Simulation summary

r2SCAN meta-GGA run on VSbO4 [P21/c] finished: O rms displacement from equilibrium along a, ⟨u_a²⟩^(1/2), at 298 K = 0.070 Å, root-mean-square displacement of oxygen atoms along b at 298 K = 0.074 Å, square root of the c-axis mean-square displacement (MSD) of O at 298 K = 0.070 Å
r2SCAN + spin-orbit coupling run on orthorhombic AgInS2, electrons as charge carriers finished: thermoelectric power (TEP) at 900 K with doping of 1e+18 per cubic centimetre = -395 μV/K, thermoelectric power (TEP) at 900 K with doping of 1e+19 per cubic centimetre = -211 μV/K, thermoelectric power (TEP) at 900 K with doping of 1e+20 per cubic centimetre = -78 μV/K
r2SCAN+rVV10 run on K2NaAlAs2 [Ibam] finished: volume = 26.6 Å^3/atom
r2SCAN+U run on La2AlVO6 [P2_1/c] finished: vibrational free energy at 50 K = 65 meV atom⁻¹, vibrational free energy at 100 K = 63 meV atom⁻¹, vibrational free energy at 200 K = 54 meV atom⁻¹, vibrational free energy at 298 K = 38 meV atom⁻¹, vibrational free energy at 600 K = -49 meV atom⁻¹, vibrational free energy at 1000 K = -220 meV atom⁻¹
r2SCAN+U and HSE06 run on CoHfF6 [R-3] finished: ε_inf = 2.13, ionic dielectric constant ε_ion = 3.76, n = 1.46, birefringence Δn = 0.004, optical reflectivity at photon energies below E_g = 0.035, electronic polarizability = 7.75 Å³ per formula unit
r2SCAN + spin-orbit coupling run on BaSrZnP2 [Cmc2_1], holes in the valence band (remark: The undoped crystal's own electrons and holes change the coefficient by 10 μV/K or more up to 10¹⁸ per cm³ at 900 K, and the second set's often at heavier doping and lower temperature too. Those values hang on the gap, and on giving electrons and holes the same relaxation time. r2SCAN usually makes a gap too narrow. HSE06 gives these bands a gap of 1.28 eV) finished: maximum S²σ/τ at room temperature for abs(S) ≥ 100 μV/K = 4.2 ×10¹⁰ W/(m K² s)
r2SCAN + spin-orbit coupling run on As2Se3 [R-3m], electrons as charge carriers (remark: The undoped crystal's own electrons and holes change the coefficient by 10 μV/K or more up to 10¹⁸ per cm³ at 600 K and up to 10¹⁹ at 900 K, and the second set's often at heavier doping and lower temperature too. Those values hang on the gap, and on giving electrons and holes the same relaxation time. r2SCAN usually makes a gap too narrow. HSE06 gives these bands a gap of 0.74 eV) finished: thermoelectric power (TEP) at 900 K with doping of 1e+18 per cubic centimetre = -125 μV/K, thermoelectric power (TEP) at 900 K with doping of 1e+19 per cubic centimetre = -313 μV/K, thermoelectric power (TEP) at 900 K with doping of 1e+20 per cubic centimetre = -236 μV/K, thermoelectric power (TEP) at 900 K with doping of 1e+21 per cubic centimetre = -122 μV/K
HSE06 + spin-orbit coupling run on Li4As2O7 [P-1], electrons as charge carriers finished: thermoelectric power (TEP) at 600 K with doping of 1e+18 per cubic centimetre = -518 μV/K, thermoelectric power (TEP) at 600 K with doping of 1e+19 per cubic centimetre = -322 μV/K, thermoelectric power (TEP) at 600 K with doping of 1e+20 per cubic centimetre = -143 μV/K